Simulation summary

| Compound | Space group | Functional | Result |
|---|---|---|---|
| Pd₄Ca₃Si₄ | No. 71 | r2SCAN | elastic tensor component C44 37.4 GPa; elastic tensor component C55 45.8 GPa; elastic tensor component C66 34.2 GPa |
| Ga₄Mg₄La₃ | No. 71 | r2SCAN | lanthanum 5d density of states at the Fermi energy per eV per lanthanum atom 0.54; lanthanum 4f density of states at the Fermi energy per eV per lanthanum atom 0.056; gallium 4s density of states at the Fermi energy per eV per gallium atom 0.014; gallium 4p density of states at the Fermi energy per eV per gallium atom 0.34 |